Computed values

Crystal & Case & Functional & Minimum Co-Al distance [angstrom] & Minimum Co-Ru distance [angstrom] & Solute-induced expansion normal to the boundary (relative to the clean boundary) [angstrom] & Co impurity moment [μB] \\
\hline
Co-on-Ru substitutional defect at a CsCl-type RuAl Σ5 (210)[001] symmetric tilt CSL boundary & 0.84 at/nm² of solute & r²SCAN & 2.38 & 2.50 & -0.03 & 2.01 \\